DFT results

According to PBEsol on r2SCAN+rVV10 geometries, a vacancy of Pb at the head-to-tail 90° domain wall on (101) in tetragonal PbTiO3 (defect of charge -2 located at (0, 0, 0) in the paraelectric parent cell, one per 89 Å² of wall area) (remark: not checked against measurements; the periodic cell distorts the wall's potential step; uncorrected for its images' field, which can attract the wall; a lower bound) has a highest overall climb for the wall to pass the defect (easier direction) of 0.151 eV and a highest overall climb for the wall to pass the defect (harder direction) of 0.229 eV.
At the r2SCAN+rVV10 level, the Pb-site Na dopant at a head-to-tail 90° domain wall on the (101) plane of tetragonal PbTiO<sub>3</sub> (defect of charge -1 located at (0, 0, 0) in the paraelectric parent cell, one per 89 Å² of wall area) (remark: not checked against measurements; the periodic cell distorts the wall's potential step; uncorrected for its images' field, which can attract the wall; a lower bound) shows a highest overall climb for the wall to pass the defect (easier direction) of 0.109 eV and a highest overall climb for the wall to pass the defect (harder direction) of 0.145 eV.
At the PBEsol on r2SCAN+rVV10 geometries level, Y_Al–O_N pair at the 180° (10-10) domain wall in wurtzite AlN (IDB* (zigzag) domain wall, total defect charge q = +1, defect at x, y, z = (0.333, 0.667, 0) and (-0.333, 0.333, 0) in the non-polar parent phase cell, one per 93 Å² of wall area, no bowing or kinks during wall motion) (remark: not checked against measurements; uncorrected for its images' field, which can attract the wall) shows a highest overall climb for the wall to pass the defect (easier direction) of 3.077 eV and a highest overall climb for the wall to pass the defect (harder direction) of 3.108 eV.
According to LDA on r2SCAN+rVV10 geometries, an Y_Hf + V_O complex at the (010)-plane 180° domain wall in Pca2₁ orthorhombic Hf<sub>0.5</sub>Zr<sub>0.5</sub>O<sub>2</sub> (wall migration path with O inside its original cation tetrahedron, cation layers stacked alternately along c, same tetragonal pattern and aligned polar layers across the wall, defect (q = +1) on nonpolar parent sites (0, 0, 0) and (-0.25, -0.25, 0.25), O site of coordination number 3, one defect for every 53 Å² of wall) (remark: not checked against measurements; the wall slides freely from some places; only estimated from the clean wall's barrier; uncorrected for its images' field, which can attract the wall) has a highest overall climb for the wall to pass the defect (easier direction) of 1.394 eV and a highest overall climb for the wall to pass the defect (harder direction) of 1.447 eV.
At the r2SCAN+rVV10 level, an Al_Hf + V_O complex at the (100)-plane 180° domain wall in Pca2₁ orthorhombic HfO<sub>2</sub> (no sign change of the tetragonal X<sub>2</sub>⁻ mode, polar layers in register, net charge +1, defect at fractional positions (0, 0, 0) and (0.25, -0.25, -0.25) of the nonpolar parent, O site with CN = 3, wall area 51 Å² per defect, wall migration by the shift-inside path (O stays in its cation tetrahedron)) (remark: not checked against measurements; the wall slides freely from some places; the fixed cell favours places midway through a step; depends on the cell's width; uncorrected for its images' field, which can attract the wall) shows a highest overall climb for the wall to pass the defect (easier direction) of 0.665 eV and a highest overall climb for the wall to pass the defect (harder direction) of 1.081 eV.
According to r2SCAN+rVV10, aluminum substituted on the zirconium site at the 180° domain wall on (100) in ferroelectric Pca2_1 ZrO<sub>2</sub> (with the tetragonal pattern reversed and the polar layers in register, charge -1, defect at (0, 0, 0) of the non-polar parent's cell, one defect per 51 Å² of wall, wall moving with oxygen crossing the cation plane) (remark: not checked against measurements; the wall slides freely from some places; uncorrected for its images' field, which can attract the wall) has a highest overall climb for the wall to pass the defect (easier direction) of 0.328 eV and a highest overall climb for the wall to pass the defect (harder direction) of 0.478 eV.
According to PBEsol on r2SCAN+rVV10 geometries, a vacancy of O at the 180° domain wall on (010) in polar orthorhombic (Pca21) Hf0.5Zr0.5O2 (with the tetragonal pattern kept and the polar layers in register, cations ordered in planes that alternate along c, at +1% biaxial strain across the polar axis, charge +2, defect at (0.25, 0.75, 0.25) of the non-polar parent's cell, 3-fold O site, one defect per 53 Å² of wall, wall moving with oxygen staying in its cation tetrahedron) (remark: not checked against measurements; the periodic cell distorts the wall's potential step; the wall slides freely from some places; uncorrected for its images' field, which can attract the wall) has a highest overall climb for the wall to pass the defect (easier direction) of 0.664 eV and a highest overall climb for the wall to pass the defect (harder direction) of 0.671 eV.
At the r2SCAN on r2SCAN+rVV10 geometries level, Ca in place of Pb at the head-to-tail 90° domain wall on (101) in tetragonal PbTiO3 (charge 0, defect at (0, 0, 0) of the non-polar parent's cell, one defect per 89 Å² of wall) (remark: not checked against measurements; a lower bound) shows a highest overall climb for the wall to pass the defect (easier direction) of 0.140 eV, a highest overall climb for the wall to pass the defect (harder direction) of 0.144 eV and a barrier for the same area of wall without the defect of 0.047 eV.
According to LDA on r2SCAN+rVV10 geometries, B_Al–O_N pair at the 180° (11-20) domain wall in wurtzite AlN (inversion boundary with armchair geometry, translated as a flat plane, one defect of charge +1 per 107 Å² of boundary, on sites (0.333, 0.667, 0) and (-0.333, 0.333, 0) of the nonpolar prototype cell) (remark: not checked against measurements; uncorrected for its images' field, which can attract the wall) has a highest overall climb for the wall to pass the defect (easier direction) of 2.664 eV and a highest overall climb for the wall to pass the defect (harder direction) of 2.900 eV.
According to LDA on r2SCAN+rVV10 geometries, an O vacancy at the 180° domain wall on (100) in polar orthorhombic (Pca2₁) ZrO<sub>2</sub> (tetragonal order retained and polar layers in registry across the DW, defect charge 0, site (0.25, 0.75, 0.25) of the nonpolar reference cell, O site coordination 3, 1 defect/51 Å² of DW, DW propagation by intra-tetrahedral O displacement) (remark: not checked against measurements; the wall slides freely from some places; the fixed cell favours places midway through a step; depends on the cell's width) has a highest overall climb for the wall to pass the defect (easier direction) of 0.326 eV and a highest overall climb for the wall to pass the defect (harder direction) of 0.354 eV.
At the PBEsol on r2SCAN+rVV10 geometries level, Sc in place of Ga paired with a vacancy of N at the 180° domain wall on (10-10) in wurtzite GaN (the zigzag inversion boundary IDB*, charge +1, defect at (0.333, 0.667, 0) and (-0.333, 0.333, 0) of the non-polar parent's cell, one defect per 99 Å² of wall, wall moving held flat) (remark: not checked against measurements; uncorrected for its images' field, which can attract the wall) shows a highest overall climb for the wall to pass the defect (easier direction) of 3.687 eV and a highest overall climb for the wall to pass the defect (harder direction) of 3.698 eV.
According to r2SCAN on r2SCAN+rVV10 geometries, yttrium substituted on the hafnium site at the 180° domain wall on (010) in ferroelectric Pca2_1 HfO<sub>2</sub> (same tetragonal distortion in both domains, no polar-layer offset, q = -1, defect at nonpolar parent coordinates (0, 0, 0), 53 Å² of DW per defect, DW motion without O leaving its cation tetrahedron) (remark: not checked against measurements; a well on the path isn't counted; uncorrected for its images' field, which can attract the wall) has a highest overall climb for the wall to pass the defect (easier direction) of 0.425 eV and a highest overall climb for the wall to pass the defect (harder direction) of 0.448 eV.
At the r2SCAN+rVV10 level, the Pb-site Bi dopant at a head-to-tail 90° domain wall on the (101) plane of tetragonal PbTiO<sub>3</sub> (defect of charge +1 located at (0, 0, 0) in the paraelectric parent cell, one per 89 Å² of wall area) (remark: not checked against measurements; the periodic cell distorts the wall's potential step; uncorrected for its images' field, which can attract the wall; a lower bound) shows a highest overall climb for the wall to pass the defect (easier direction) of 0.277 eV and a highest overall climb for the wall to pass the defect (harder direction) of 0.351 eV.
At the r2SCAN on r2SCAN+rVV10 geometries level, an Y_Zr + V_O complex at the (010)-plane 180° domain wall in Pca2₁ orthorhombic ZrO<sub>2</sub> (sign change of the tetragonal order parameter at a locally Pbca wall, polar sheets in register, charge +1 defect at (x, y, z) = (0, 0, 0) and (-0.25, -0.25, -0.25) of the nonpolar parent cell, 3-fold O site, one such defect every 54 Å² of wall, O crosses the metal plane during wall migration) (remark: not checked against measurements; a lower path may be missing; a well on the path isn't counted; uncorrected for its images' field, which can attract the wall) shows a highest overall climb for the wall to pass the defect (easier direction) of 0.808 eV and a highest overall climb for the wall to pass the defect (harder direction) of 1.465 eV.
According to PBEsol on r2SCAN+rVV10 geometries, an Sr_Hf + V_O complex at the (010)-plane 180° domain wall in Pca2₁ orthorhombic Hf<sub>0.5</sub>Zr<sub>0.5</sub>O<sub>2</sub> (wall migration path with O inside its original cation tetrahedron, cation layers stacked alternately along c, same tetragonal pattern and aligned polar layers across the wall, defect (q = 0) on nonpolar parent sites (0, 0, 0) and (0.25, -0.25, 0.25), O site of coordination number 3, one defect for every 53 Å² of wall) (remark: not checked against measurements; the defect partly reverses its neighbours; the defect changes its form as the wall passes; a layer can be half reversed, so the wall's places are only nominal; the wall slides freely from some places; a lower form on the path isn't counted; a well on the path isn't counted; an upper bound) has a highest overall climb for the wall to pass the defect (easier direction) of 0.602 eV and a highest overall climb for the wall to pass the defect (harder direction) of 1.583 eV.
At the r2SCAN on r2SCAN+rVV10 geometries level, nitrogen substituted on the oxygen site at the 180° domain wall on (010) in ferroelectric Pca2_1 HfO<sub>2</sub> (with the tetragonal pattern kept and the polar layers in register, at -1% biaxial strain across the polar axis, charge -1, defect at (0.25, 0.75, 0.25) of the non-polar parent's cell, 3-fold O site, one defect per 53 Å² of wall, wall moving with oxygen staying in its cation tetrahedron) (remark: not checked against measurements; the wall slides freely from some places; uncorrected for its images' field, which can attract the wall) shows a highest overall climb for the wall to pass the defect (easier direction) of 0.444 eV and a highest overall climb for the wall to pass the defect (harder direction) of 0.445 eV.